Al3Y [P63/mmc, No. 194], Al excess of 0.2 at.%; RPBE + dilute-defect thermodynamics (remark: the same calculation in r2SCAN missed its lab check on diffusion in compounds); effective activation energy of Al vacancy diffusion along the c axis at 300 °C (formation + migration): 2.57 eV; total effective activation energy Qc for diffusion parallel to the c axis by the Al antisite/vacancy defect pair at 300 °C, sum of formation and migration terms: 3.18 eV; total effective activation energy Qc for diffusion parallel to the c axis by the Y antisite/vacancy defect pair at 300 °C, sum of formation and migration terms: 6.22 eV; Ea,eff for Al_i-mediated diffusion along [001] at 300 °C (formation + migration): 2.97 eV
Al3Ni [Pnma, No. 62], Ni excess of 0.2 at.%; r2SCAN + dilute-defect thermodynamics (remark: this method missed its lab check on diffusion in compounds); Ea^eff (V_Al, a axis, 300 °C), formation + migration: 1.86 eV; Ea,eff(Al_i, ∥a, 300 °C), formation plus migration: 3.08 eV; Ea,eff(Ni_i, ∥a, 300 °C), formation plus migration: 1.73 eV
Al3Ti [I4/mmm], 0.2 at.% excess Ti, D022 structure; r2SCAN + dilute-defect thermodynamics (remark: this method missed its lab check on diffusion in compounds); effective Ea of diffusion by the Al vacancy mechanism at 300 °C, basal plane, sum of formation and migration energies: 2.97 eV; effective Ea of diffusion by the Ti vacancy mechanism at 300 °C, basal plane, sum of formation and migration energies: 5.36 eV; Ea = E_f + Em for diffusion in the ab plane mediated by Al antisite-vacancy pairs at 300 °C, effective value: 8.39 eV; effective Ea of diffusion by the divacancy mechanism at 300 °C, basal plane, sum of formation and migration energies: 5.55 eV; Ea,eff(Al_i, basal, 300 °C), formation + migration: 3.74 eV; Ea,eff(Ti_i, basal, 300 °C), formation + migration: 4.49 eV
Al5Mo [R-3c, No. 167], Mo excess of 0.2 at.%; PBEsol + dilute-defect thermodynamics (remark: the same calculation in r2SCAN missed its lab check on diffusion in compounds); effective activation energy of Al vacancy diffusion along the c axis at 300 °C (formation + migration): 1.17 eV; total effective activation energy Qc for diffusion parallel to the c axis by the Al antisite/vacancy defect pair at 300 °C, sum of formation and migration terms: 10.35 eV; total effective activation energy Qc for diffusion parallel to the c axis by the Mo antisite/vacancy defect pair at 300 °C, sum of formation and migration terms: 2.65 eV
Al2Ti [Cmmm, No. 65], 0.2 at.% Al excess, a < b; r2SCAN + dilute-defect thermodynamics (remark: this method missed its lab check on diffusion in compounds); effective activation energy of Al vacancy diffusion along the c axis at 300 °C (formation + migration): 3.30 eV; Ea,eff for Al_i-mediated diffusion along [001] at 300 °C (formation + migration): 3.55 eV
Cu3Al [Pmmn, No. 59], 0.2 at.% Al excess, a < b; RPBE + dilute-defect thermodynamics (remark: the same calculation in r2SCAN missed its lab check on diffusion in compounds); effective activation energy of Al vacancy diffusion along the c axis at 300 °C (formation + migration): 5.10 eV; effective activation energy of Cu vacancy diffusion along the c axis at 300 °C (formation + migration): 1.56 eV; Ea,eff for Cu_i-mediated diffusion along [001] at 300 °C (formation + migration): 3.05 eV
Al3Ta [I4/mmm, No. 139], TiAl3-type (D0_22), 0.2 at.% Al-rich; PBEsol + dilute-defect thermodynamics (remark: the same calculation in r2SCAN missed its lab check on diffusion in compounds); effective activation energy of Al vacancy diffusion along the c axis at 300 °C (formation + migration): 3.29 eV; total effective activation energy Qc for diffusion parallel to the c axis by the Al antisite/vacancy defect pair at 300 °C, sum of formation and migration terms: 5.70 eV; total effective activation energy Qc for diffusion parallel to the c axis by the Ta antisite/vacancy defect pair at 300 °C, sum of formation and migration terms: 6.55 eV; Ea,eff for Al_i-mediated diffusion along [001] at 300 °C (formation + migration): 5.33 eV; Ea,eff for Ta_i-mediated diffusion along [001] at 300 °C (formation + migration): 8.83 eV